Pd-Ni-Cu compound PdNiCu2 (R-3m, no. 166), (11-20) surface, film thickness 7.8 Å | v2-sregTM | net spin moment 0.10 μB/atom
AlTi4CN2 (P63/mmc, no. 194) | r²SCAN | density of states within about 0.4 eV of the Fermi energy 0.393 states/eV per atom
Sc2Ge3S3Te3 (R3m) | r2SCAN+rVV10 | unit-cell parameter a 3.880 Å | cell parameter along the c axis 63.32 Å
SnHgCu2S3Se (Cm, no. 8), I-for-Se substitution, on 1 of 4 sublattice sites | r2SCAN+rVV10+SOC (remark: doubtful: it includes the strain energy of another functional's geometry) | substitution energy 0.84 eV
Pd18Tl2In25 (Cm), middle pair | r²SCAN (remark: doubtful: the reference from which the result counts may be unsound) | pair interaction energy (negative = attractive) 0.093 eV
Au3SbBi2 (Cmcm, no. 63), (100) surface, film thickness 20.4 Å | GGA-PBEsol | surface energy 0.63 J m-2
Ba-Ga-Al compound Ba2GaAl (R3m, no. 160) | optB88-vdW | density of states within about 0.4 eV of the Fermi energy 0.844 states/eV per atom
KLiZnTe2 (potassium lithium zinc telluride) (C2/m, no. 12), (100) surface, film thickness 18.0 Å | LDA (remark: doubtful: it includes the strain energy of another functional's geometry) | surface energy 0.42 J m-2
gallium(III) arsenide (GaAs) (P42/mnm, no. 136), (100) surface, film thickness 13.8 Å | HSE | ionization energy 5.46 eV [experiment: GaAs (F-43m): ionisation energy = 5.4 eV (single crystal, (100) face, 298 K, photoemission yield spectroscopy)]
Ca-Ru-Ga compound CaRuGa2 (R-3m, no. 166) | PET-MAD-S 1.6 (machine-learned potential) (remark: without LO-TO splitting) | highest Γ-point phonon frequency 222 cm^-1
MgPbSnS3 (magnesium lead tin sulfide) (P3m1, no. 156), (11-20) surface, film thickness 7.9 Å | LDA | ionization energy 4.91 eV
Co4B6O13 (I-43m), S substituting for O (4-fold site), 1 in 26 | HSE (remark: not the ground state) | theoretical largest energy gap near the Fermi level 4.473 eV | theoretical energy of the lowest unoccupied state relative to the highest occupied state 4.473 eV | net spin magnetization integrated over the cell 24 μ_B | maximum site-projected spin moment 2.654 μ_B
copper germanium sulphide (Cu2GeS3) (Cmc21, no. 36), (010) surface, film thickness 9.6 Å | HSE | conduction band minimum below the vacuum level 3.87 eV
Ir-Al compound IrAl3 (P42/mnm, no. 136), Pt-for-Ir substitution, on 1 of 8 sublattice sites | BLYP (remark: doubtful: it includes the strain energy of another functional's geometry) | substitution energy 0.68 eV
Ba2MgCu3As4 (P-4m2), neutral C interstitial, 30-atom cell, from the pure elements | PET-OMAD-S (machine-learned potential) | E_f 3.48 eV
W2Fe3Si (P63/mmc), Hf substituting for W, 25% Hf | PBEsol+DMFT | highest long-lived on-site d-electron moment in the paramagnetic (PM) phase 0.848 μ_B | instantaneous d-shell moment (maximum over sites) 1.907 μ_B